Computed values

MgRuO<sub>4</sub> (magnesium ruthenium oxide) (Pnc2, No. 30) by r2SCAN -> density of states within about 0.4 eV of the Fermi energy 0.625 states/eV per atom
Ti<sub>5</sub>Ge<sub>3</sub> (titanium germanide) (P6<sub>3</sub>/mcm, No. 193), Au substituting for Ti (15-fold site), 1 in every 20 substituted by HSE06 -> density of states within about 0.4 eV of the Fermi energy 0.427 states/eV per atom